{"compound": "Sc5InSi2", "space_group": "I4/mcm", "method": "r2SCAN", "stiffness coefficient c11 [GPa]": 162, "stiffness coefficient c12 [GPa]": 28.6, "stiffness coefficient c13 [GPa]": 54.0, "stiffness coefficient c33 [GPa]": 116, "stiffness coefficient c44 [GPa]": 62.4, "stiffness coefficient c66 [GPa]": 51.1}
{"compound": "monoclinic SrIrO4", "space_group": "C2/c", "method": "r2SCAN", "stiffness coefficient c11 [GPa]": 95.6, "stiffness coefficient c12 [GPa]": 59.0, "stiffness coefficient c13 [GPa]": 50.7, "stiffness coefficient c22 [GPa]": 156, "stiffness coefficient c23 [GPa]": 68.5, "stiffness coefficient c33 [GPa]": 119}
{"compound": "C6H6N2O4S", "space_group": "P21", "method": "r2SCAN+rVV10", "stiffness coefficient c46 [GPa]": 2.7}
{"compound": "monoclinic MnW2Se2S4", "space_group": "Pc", "method": "r2SCAN+rVV10", "stiffness coefficient c44 [GPa]": 73.9, "stiffness coefficient c55 [GPa]": 14.2, "stiffness coefficient c66 [GPa]": 13.0, "stiffness coefficient c15 [GPa]": 0.7, "stiffness coefficient c25 [GPa]": -2.4, "stiffness coefficient c35 [GPa]": -16.9}
{"compound": "NH4FePO4·H2O", "space_group": "Pc", "method": "r2SCAN+U+rVV10", "stiffness coefficient c46 [GPa]": 2.7}
{"compound": "monoclinic Tb2Cu(SO4)2(OH)4", "space_group": "P2_1/c", "method": "r2SCAN", "stiffness coefficient c11 [GPa]": 164, "stiffness coefficient c12 [GPa]": 45.0, "stiffness coefficient c13 [GPa]": 42.4, "stiffness coefficient c22 [GPa]": 112, "stiffness coefficient c23 [GPa]": 61.6, "stiffness coefficient c33 [GPa]": 155}
{"compound": "monoclinic Y2MgVO6", "space_group": "C2/m", "method": "r2SCAN+U", "stiffness coefficient c46 [GPa]": -5.3}
{"compound": "monoclinic Ti2O(PO4)2", "space_group": "C2/m", "method": "r2SCAN", "stiffness coefficient c46 [GPa]": -1.4}